crystal & symmetry & case & functional & plasma energy of the free electrons [eV] \\
\hline
Cs2Mg4In2P3 & I4/mmm & - & r2SCAN+rVV10, from the optical spectrum & 4.00 \\
rhombohedral Li$_{4}$CuH$_{3}$ & R$\bar{3}$m & - & r2SCAN, from the optical spectrum & 4.23 \\
rhombohedral CaHf$_{2}$TiN$_{4}$ & R$\bar{3}$m & wavelength: 633, thickness: 10 & r2SCAN, from the optical spectrum & 3.74 \\
ReSi & P213 & - & r2SCAN, from the optical spectrum & 3.65 \\
BaPtSb2 & Cmcm & - & r2SCAN+rVV10, from the optical spectrum & 3.85 \\
orthorhombic NaMo$_{2}$S$_{4}$ & Pnnm & - & r2SCAN, from the optical spectrum & 1.94 \\
tetragonal Li$_{3}$Pt$_{2}$Bi$_{2}$ & P$\bar{4}$m2 & - & r2SCAN+rVV10, from the optical spectrum & 6.00 \\
tetragonal BaIn$_{6}$Ge$_{2}$ & P4/mmm & - & r2SCAN, from the optical spectrum & 5.46 \\